First-principles data

We ran ωB97M-V//ωB97X-D3(BJ) on the gas-phase reaction MoCl5 + cyclo[OSiH2OSiH2] → Mo(OSiH2OSiH2Cl)Cl4 (second reactant: a molecular model of a siloxane ring of two Si; surface modeled: silica) and found that its κ_Eckart (highest TS, 100 °C) is 1, its κ_Eckart (highest TS, 200 °C) is 1, its κ_Eckart (highest TS, 300 °C) is 1 and its κ_Eckart (highest TS, 400 °C) is 1.
We ran ωB97M-V//ωB97X-D3(BJ) on Co(CO)2(NO) + CH3OH → CoH(CH3O)(CO)2(NO) (gas phase, oxidative addition) (remark: spin-contaminated) and found that its κ_Eckart (highest TS, 100 °C) is 1.6, its κ_Eckart (highest TS, 200 °C) is 1.4, its κ_Eckart (highest TS, 300 °C) is 1.2 and its κ_Eckart (highest TS, 400 °C) is 1.2.